RPBE//r2SCAN+rVV10 gives the reaction SiHCl3(g) → SiHCl2* + Cl* (dissociative adsorption; the two halves go to facing atoms of two dimer rows) at whichever two nearby dimer atoms give the lowest path (bare Si and bare Si) on clean 2×1 Ge(001) with all top-layer sites occupied by silicon (surface supercell of 2.56 nm²) (remark: r2SCAN+rVV10 missed its lab check on barriers; a barrierless path may exist) an activation barrier from the adsorbed state of 0.27 eV, a transition-state energy relative to the separated reactants of 0.74 eV, a reverse barrier of 1.70 eV and an energetic span δE, max(E_j − E_i) with state j after state i of 0.74 eV.
HSE06-D3(BJ)//r2SCAN+rVV10 predicts that the reaction PH3(g) → PH2* + H* (dissociative adsorption) at the two atoms of the upper terrace's last dimer (bare Si and bare Si) on clean Si(001)-2×1 with rebonded SB steps (4.73 nm² cell) (remark: r2SCAN+rVV10 missed its lab check on barriers; a bare dimer is flat rather than buckled in some state; the steps were kept buckled, though a level form with spins is lower in some methods) has an activation barrier from the adsorbed state of 0.87 eV and a transition-state energy relative to the separated reactants of -0.54 eV.
HSE06-D3(BJ)//r2SCAN+rVV10 gives the ligand transfer F* + AlCl(CH3)2 → Cl* + AlF(CH3)2, which hands Cl to a top Si atom (originally bonded to 3 O and 1 F) on alpha-cristobalite SiO₂ (101) surface bearing 4.9 F per square nanometre (cell area 1.63 nm²) (remark: r2SCAN+rVV10 missed its lab check on barriers; a higher saddle may lie on the way; the saddle covers only part of the step) an intrinsic activation energy (relative to the adsorbed reactant) of 0.76 eV, a transition-state energy relative to the separated reactants of 0.16 eV and an E_a,overall (largest rise from any state to a later one, incl. desorption) of 0.87 eV.
RPBE//r2SCAN+rVV10 gives the reaction N-H* + SiMe3(NMe2) → N-SiMe3* + HNMe2 (first ligand exchange) on TiN(111), with a full layer of NH in the places of the next N (0.93 nm² cell) (remark: r2SCAN+rVV10 missed its lab check on barriers) an activation barrier from the adsorbed state of 3.17 eV, a transition-state energy relative to the separated reactants of 3.55 eV, an activation energy of the reverse reaction starting from the adsorbed products of 1.92 eV and an E_a,overall incl. desorption (largest energy increase from any state to a later one) of 3.55 eV.
PBE0-D3(BJ) on r2SCAN+rVV10 geometries gives the reaction P=O + H2O → P(OH)-OH of one molecule with one P=O bond in BPSG with an atomic ratio B:P:Si = 3:2:14 (modeled as Si₂₈B₆P₄O₇₅) (averaged over 3 representative bonds) (remark: barely checked against measurements; the glass is a bond-switching model; probably about 0.2 eV too low, to judge by coupled cluster on molecules; at some sites it includes the molecule's move from another atom, where it may react more easily) a transition-state energy above the molecule's lowest state beside the bond of 1.62 eV.
r2SCAN+rVV10 gives the reaction HfCl4 → HfCl3* + Cl* (dissociative adsorption) on clean α-Al₂O₃(0001) surface (surface supercell of 1.37 nm²) (remark: this method missed its lab check on barriers) an activation barrier from the adsorbed state of 0.34 eV, a transition-state energy relative to the separated reactants of -4.03 eV and a reverse barrier of 0.10 eV.
RPBE//r2SCAN+rVV10 gives the reaction HfCp2Cl2 → C10H9Cl2Hf* + H* (by C-H scission; HfCp2Cl2 = dichlorobis(cyclopentadienyl)hafnium) on Ru(0001) (clean surface) (supercell area of 1.01 nm²) (remark: r2SCAN+rVV10 missed its lab check on barriers; a higher saddle may lie on the way; a lower path may exist; other bonds change too) an E_a from the adsorbed state of 0.32 eV, a transition-state energy relative to the separated reactants of 1.22 eV and a largest barrier from a minimum on the path itself of 0.14 eV.
rev-vdW-DF2//r2SCAN+rVV10 gives the ligand transfer F* + Si(CH3)4 → CH3* + SiF(CH3)3, which hands CH3 to a top Al atom (originally bonded to 5 F) on α-AlF₃(011̄2) at its fivefold-coordinated site (cell area 1.92 nm²) (remark: r2SCAN+rVV10 missed its lab check on barriers) an intrinsic activation energy (relative to the adsorbed reactant) of 1.18 eV, a transition-state energy relative to the separated reactants of 0.44 eV, an E_a,rev (from the adsorbed products) of 0.84 eV and an E_a,overall (largest rise from any state to a later one, incl. desorption) of 1.88 eV.
HSE06-D3(BJ)//r2SCAN+rVV10 gives the etch step (*N)SiF3 + HF(g) → *NH + SiF4(g) (HF breaking the last Si-N back bond; once the site has reacted with 2 HF) on β-Si₃N₄(0001) with OH and NH coverages of 6.0 and 6.0 nm⁻² (in-plane cell area of 1.50 nm²) (remark: r2SCAN+rVV10 missed its lab check on barriers; a higher saddle may lie on the way; the reference surface relaxed to a lower form; the surface is metastable, as it has a lower form) an energy barrier from the adsorbed reactants to the transition state of 1.07 eV, a transition-state energy relative to the separated reactants of 0.46 eV and a reverse barrier height measured from the adsorbed product state of 1.40 eV.
rev-vdW-DF2//r2SCAN+rVV10 predicts that the ligand transfer F* + SiCl2(CH3)2 → Cl* + SiFCl(CH3)2, which hands Cl to a top Hf atom (originally bonded to 5 F and 3 O) on fluorinated m-HfO₂(1̄11) with 18.3 F/nm² (cell area 1.31 nm²) (remark: r2SCAN+rVV10 missed its lab check on barriers; a lower path may exist; the starting site has a lower form; the surface is metastable, as it has a lower form) has an intrinsic activation energy (relative to the adsorbed reactant) of 1.37 eV, a transition-state energy relative to the separated reactants of 0.93 eV and a backward barrier from an intermediate of 0.59 eV.
rev-vdW-DF2//r2SCAN+rVV10 predicts that the reaction BuCHCH2 → C6H11* + H* (by C-H scission; BuCHCH2 = 1-hexene) on Mo(110) (clean surface) (supercell area of 1.12 nm²) (remark: r2SCAN+rVV10 missed its lab check on barriers) has an E_a from the adsorbed state of 0.44 eV and a transition-state energy relative to the separated reactants of -1.58 eV.
RPBE//r2SCAN+rVV10 gives the reaction SiMe2(nBu)(NMe2) → SiMe2(nBu)* + NMe2* (SiMe2(nBu)(NMe2) = butyl(dimethylamino)dimethylsilane) on W(110) (clean surface) (supercell area of 1.13 nm²) (remark: r2SCAN+rVV10 missed its lab check on barriers; a lower path may exist; crowded by its periodic images) an E_a from the adsorbed state of 0.99 eV and a transition-state energy relative to the separated reactants of 1.73 eV.
RPBE//r2SCAN+rVV10 predicts that the reaction SiCl2(g) + CH3* → CH2(SiHCl2)* (insertion in a surface bond) at a surface C atom on otherwise H-terminated 4H-SiC(0001̄) (neighbouring C capped by H, 0.98 nm² simulation cell) (remark: not checked against measurements) has an activation barrier from the adsorbed state of 1.98 eV, a transition-state energy relative to the separated reactants of 2.11 eV, a reverse barrier of 2.83 eV and an energetic span δE, max(E_j − E_i) with state j after state i of 2.11 eV.
HSE06-D3(BJ)//r2SCAN+rVV10 predicts that the reaction Ru(C5H5)(C5H4)* + H2 → RuH(C5H4)* + CpH on Cu2O(100) with 5.6 bridging OH per nm² (a model of copper's native oxide), carrying the product of RuCp2 → C10H9Ru* + H* (by C-H scission, and then H2O leaves to the gas, taking the surface's OH with it) (supercell area of 1.43 nm²) (remark: not checked against measurements; the precursor's own reaction is doubtful) has an E_a from the adsorbed state of 1.71 eV, a transition-state energy relative to the separated reactants of 1.58 eV and a reaction energy with the products still adsorbed, referenced to the separated reactants of 1.31 eV.
rev-vdW-DF2//r2SCAN+rVV10 predicts that the reaction O-H* + Ru(chd)(CO)3 → O-Ru(CO)3(chd·H)* (Ru(chd)(CO)3 = tricarbonyl(1,3-cyclohexadiene)ruthenium) on amorphous TiO₂ with 4.1×10¹⁴ OH/cm² (supercell area of 1.46 nm²) (remark: r2SCAN+rVV10 missed its lab check on barriers; one patch of a glass that a learned potential made) has an E_a from the adsorbed state of 0.91 eV and a transition-state energy relative to the separated reactants of 0.11 eV.
rev-vdW-DF2//r2SCAN+rVV10 predicts that the reaction Zr(NMe2)4 → Zr(NMe2)3* + NMe2* (with further changes of bonds; Zr(NMe2)4 = tetrakis(dimethylamido)zirconium) on hydroxylated ZrO₂(1̄11) in the monoclinic phase, with 4.5 bridging OH/nm² (supercell area of 1.33 nm²) (remark: r2SCAN+rVV10 missed its lab check on barriers; a lower path may exist; includes a rearrangement of the surface) has an E_a from the adsorbed state of 1.39 eV.